Computed values

compound, space group, system, functional, remark, result
Hg2Na, #191, "(10-10) surface, 17.9-Å-thick slab", PW91, -, density of states within about 0.2 eV of the Fermi energy 0.385 states/eV per atom
VMnAlB2, Amm2, -, PBEsol, -, density of states within about 0.2 eV of the Fermi energy 0.595 states/eV per atom
Ti, Fm-3m, "(001) surface, 12.2 Å film", r2SCAN, -, density of states within about 0.2 eV of the Fermi energy 1.946 states/eV per atom
HfTa3, #65, "(010) surface, 4.7-Å-thick slab", LDA, -, density of states within about 0.2 eV of the Fermi energy 1.760 states/eV per atom
Al2CoRh, #123, "(110) surface, 10.4-Å-thick slab", PBE, -, density of states within about 0.2 eV of the Fermi energy 0.458 states/eV per atom; spin polarization P close to the Fermi level -15.41 %; largest on-site spin moment 0.480 μB
HfTiNbN3, I4mm, "(110) surface, 4.4 Å film", PBE, -, density of states within about 0.2 eV of the Fermi energy 0.514 states/eV per atom
ordered Ba0.8Sr0.2, -, "(100) film, t_film ≈ 11 Å, surface ∥ parent {210}_cubic, outermost Ba → La", revPBE, -, density of states within about 0.2 eV of the Fermi energy 1.526 states/eV per atom
dhcp Co, -, "(0001) surface, 9.9-Å-thick slab", LDA, -, density of states within about 0.2 eV of the Fermi energy 0.984 states/eV per atom; spin polarization P close to the Fermi level -63.26 %; largest on-site spin moment 1.667 μB
BaGeIn2Si, #107, "(100) surface, 6.9-Å-thick slab", r2SCAN, doubtful, density of states within about 0.2 eV of the Fermi energy 0.287 states/eV per atom
YCu, Pm-3m, "(110) surface, 14.7 Å film", PBE, -, density of states within about 0.2 eV of the Fermi energy 0.765 states/eV per atom
P4Ta, #15, "(001) surface, 5.5-Å-thick slab", PBE, -, density of states within about 0.2 eV of the Fermi energy 0.330 states/eV per atom
L10 NiPd, -, "(110) surface, 7.5-Å-thick slab", PBEsol, -, density of states within about 0.2 eV of the Fermi energy 1.678 states/eV per atom; spin polarization P close to the Fermi level -72.61 %; largest on-site spin moment 0.892 μB
LuTiN2, P4/mmm, "(110) surface, 8.9 Å film", PBEsol, -, density of states within about 0.2 eV of the Fermi energy 0.229 states/eV per atom
HfO4Ta, #123, "(101) surface, 5.8-Å-thick slab", PW91, -, density of states within about 0.2 eV of the Fermi energy 0.694 states/eV per atom
NbRu2Ti, #225, -, LDA, -, density of states within about 0.2 eV of the Fermi energy 1.083 states/eV per atom; avg. Fermi velocity v_F 3.016 10⁵ m/s
BaSi2, -, "(11-20) film, about 10 Å thick", PBE, -, density of states within about 0.2 eV of the Fermi energy 0.304 states/eV per atom
BInP2, #156, "(11-20) surface, 5.5-Å-thick slab", WC, -, density of states within about 0.2 eV of the Fermi energy 0.320 states/eV per atom
Co3Fe, #47, "(110) surface, 6.0-Å-thick slab", PBE, -, density of states within about 0.2 eV of the Fermi energy 0.946 states/eV per atom; spin polarization P close to the Fermi level -65.68 %; largest on-site spin moment 2.612 μB
HfSeTe, #156, "sheet, 2-layer", MS2, -, density of states within about 0.2 eV of the Fermi energy 0.200 states/eV per atom
NiSi2Ti, #31, -, PBEsol, -, density of states within about 0.2 eV of the Fermi energy 0.370 states/eV per atom
Zr4CN3, C2/m, "(010) surface, 6.4 Å film", PBEsol, -, density of states within about 0.2 eV of the Fermi energy 0.670 states/eV per atom
PdSi, #129, -, PBE, -, density of states within about 0.2 eV of the Fermi energy 0.253 states/eV per atom; avg. Fermi velocity v_F 7.057 10⁵ m/s
ordered Hf0.5Ti0.5Si, #11, -, AM05, -, density of states within about 0.2 eV of the Fermi energy 0.276 states/eV per atom
IrNiGeSi, Pmm2, -, PBEsol, -, density of states within about 0.2 eV of the Fermi energy 0.291 states/eV per atom; avg. Fermi velocity v_F 5.537 10⁵ m/s; polycrystalline shear modulus in the Voigt-Reuss-Hill approximation 83.87 GPa; E_VRH 221.1 GPa; ν_VRH 0.318; longitudinal wave velocity of the polycrystalline aggregate 5.308 km s⁻¹
TiNbSi4, Amm2, "(010) surface, 7.1 Å film", PBE, -, density of states within about 0.2 eV of the Fermi energy 0.494 states/eV per atom
CuSe2Zn, #160, -, r2SCAN+D3(BJ), -, density of states within about 0.2 eV of the Fermi energy 0.511 states/eV per atom; avg. Fermi velocity v_F 4.276 10⁵ m/s
KNiS2, #15, "(001) surface, 5.1-Å-thick slab", AM05, -, density of states within about 0.2 eV of the Fermi energy 1.384 states/eV per atom
CoFe, Pm-3m, "(110) surface, 4.0 Å film", PBEsol, -, density of states within about 0.2 eV of the Fermi energy 0.804 states/eV per atom; spin polarization P close to the Fermi level -53.87 %; largest on-site spin moment 2.796 μB
rutile O2W, #136, "(100) surface, 12.5-Å-thick slab", PBE, -, density of states within about 0.2 eV of the Fermi energy 0.291 states/eV per atom
Pt3Se4Te2, #156, "sheet, 2-layer", rev-vdW-DF2, -, density of states within about 0.2 eV of the Fermi energy 0.305 states/eV per atom
R8 Sn, -, "(11-20) surface, slab thickness 18.3 Å, H-passivated", PBEsol, -, density of states within about 0.2 eV of the Fermi energy 0.085 states/eV per atom
HfPtSi2, #26, "(010) surface, 20.4-Å-thick slab", PBE, -, density of states within about 0.2 eV of the Fermi energy 0.536 states/eV per atom